Calculated properties

1. hexagonal gallium nitride (GaN) (P63mc), wurtzite structure, under a constant hydrostatic tension of 2 GPa, in tension along [2-1-10], other stresses relaxed, stress and strain counted from the hydrostatic state: r2SCAN meta-GGA dilatation at 1% applied strain in tension 0.5 %, dilatation at 2.5% applied strain in tension 1.3 %, dilatation at 5% applied strain in tension 2.5 %, dilatation at 7.5% applied strain in tension 3.6 %, dilatation at 10% applied strain in tension 4.7 %, dilatation at 12.5% applied strain in tension 5.7 %
2. CoSi2 (Fm-3m), fluorite-type structure, in uniaxial strain normal to (100), lateral lattice held: r2SCAN meta-GGA (remark: run without spin, though a magnetic state lies lower at the highest stress; past the first instability in r2SCAN) dilatation at 27% applied strain in tension 27.0 %, dilatation at 30% applied strain in tension 30.0 %, dilatation at 33% applied strain in tension 33.0 %, dilatation at 36% applied strain in tension 36.0 %, dilatation at 39% applied strain in tension 39.0 %, dilatation at 42% applied strain in tension 42.0 %
3. ZrB2 (P6/mmm), AlB2-type structure, in shear on (10-10) along [0001], other stresses relaxed: r2SCAN meta-GGA ΔV/V_0 at shear strain γ = 1.4% 0.0 %, ΔV/V_0 at shear strain γ = 3.5% 0.1 %, ΔV/V_0 at shear strain γ = 7% 0.5 %, ΔV/V_0 at shear strain γ = 10.5% 1.1 %, ΔV/V_0 at shear strain γ = 14% 2.0 %, ΔV/V_0 at shear strain γ = 17.5% 3.1 %
4. hexagonal tantalum nitride (TaN) (P-6m2), WC-type structure, in shear on (11-22) along [11-2-3], other stresses relaxed: r2SCAN meta-GGA ΔV/V_0 at shear strain γ = 1.4% 0.1 %, ΔV/V_0 at shear strain γ = 3.5% 0.2 %, ΔV/V_0 at shear strain γ = 7% 0.6 %, ΔV/V_0 at shear strain γ = 10.5% 1.0 %, ΔV/V_0 at shear strain γ = 14% 1.5 %, ΔV/V_0 at shear strain γ = 17.5% 2.1 %
5. tetragonal iridium oxide (IrO2) (P42/mnm), rutile-type structure, in tension along [100], other stresses relaxed: r2SCAN meta-GGA (remark: run without spin, though a magnetic state lies lower at the highest stress) dilatation at 30% applied strain in tension 2.9 %, dilatation at 32.5% applied strain in tension 3.5 %, dilatation at 35% applied strain in tension 4.0 %, dilatation at 37.5% applied strain in tension 4.7 %
6. cubic gallium arsenide (GaAs) (F-43m), in compression along [111], other stresses relaxed: r2SCAN meta-GGA dilatation ΔV/V_0 at an applied compressive strain of 0.8% -0.5 %, dilatation ΔV/V_0 at an applied compressive strain of 2% -1.3 %, dilatation ΔV/V_0 at an applied compressive strain of 4% -2.5 %, dilatation ΔV/V_0 at an applied compressive strain of 6% -3.6 %, dilatation ΔV/V_0 at an applied compressive strain of 8% -4.8 %, dilatation ΔV/V_0 at an applied compressive strain of 10% -5.8 %
7. cubic niobium (Nb) (Im-3m), in tension along [110], other stresses relaxed: r2SCAN meta-GGA (remark: the structure may change to another form before the highest stress; past the first instability in r2SCAN) dilatation at 30% applied strain in tension 13.9 %, dilatation at 32.5% applied strain in tension 15.5 %, dilatation at 35% applied strain in tension 17.1 %, dilatation at 37.5% applied strain in tension 18.7 %, dilatation at 40% applied strain in tension 20.4 %, dilatation at 42.5% applied strain in tension 22.2 %
8. AlN (P63mc), wurtzite structure, in tension along [10-11], other stresses relaxed: r2SCAN meta-GGA dilatation at 1% applied strain in tension 0.5 %, dilatation at 2.5% applied strain in tension 1.3 %, dilatation at 5% applied strain in tension 2.7 %, dilatation at 7.5% applied strain in tension 4.0 %, dilatation at 10% applied strain in tension 5.3 %, dilatation at 12.5% applied strain in tension 6.7 %
9. cubic titanium nitride (TiN) (Fm-3m), in biaxial tension in (100), equal strains in the plane, free along its normal: r2SCAN meta-GGA volumetric strain under a biaxial strain of 0.8% 1.3 %, volumetric strain under a biaxial strain of 2% 3.2 %, volumetric strain under a biaxial strain of 4% 6.4 %
10. cubic germanium (Ge) (Fd-3m), in compression along [100], other stresses relaxed: r2SCAN meta-GGA dilatation ΔV/V_0 at an applied compressive strain of 12% -4.5 %, dilatation ΔV/V_0 at an applied compressive strain of 14% -5.0 %, dilatation ΔV/V_0 at an applied compressive strain of 16% -5.4 %, dilatation ΔV/V_0 at an applied compressive strain of 18% -6.0 %, dilatation ΔV/V_0 at an applied compressive strain of 20% -6.6 %, dilatation ΔV/V_0 at an applied compressive strain of 22% -7.2 %
11. trigonal lanthana (La2O3) (P-3m1), A-type structure, in shear on (11-20) along [0001], other stresses relaxed: r2SCAN meta-GGA (remark: the indices depend on the axes' setting, which may be turned 180° about c from the usual one) ΔV/V_0 at shear strain γ = 21% 5.9 %, ΔV/V_0 at shear strain γ = 24.5% 7.2 %, ΔV/V_0 at shear strain γ = 28% 8.2 %, ΔV/V_0 at shear strain γ = 31.5% 9.0 %, ΔV/V_0 at shear strain γ = 35% 9.4 %, ΔV/V_0 at shear strain γ = 36.8% 9.3 %
12. orthorhombic titanium disilicide (TiSi2) (Fddd), C54 structure, axes b < a < c, in compression along [010], other stresses relaxed: r2SCAN meta-GGA dilatation ΔV/V_0 at an applied compressive strain of 0.8% -0.6 %, dilatation ΔV/V_0 at an applied compressive strain of 2% -1.5 %, dilatation ΔV/V_0 at an applied compressive strain of 4% -2.9 %, dilatation ΔV/V_0 at an applied compressive strain of 6% -4.2 %, dilatation ΔV/V_0 at an applied compressive strain of 8% -5.4 %, dilatation ΔV/V_0 at an applied compressive strain of 10% -6.5 %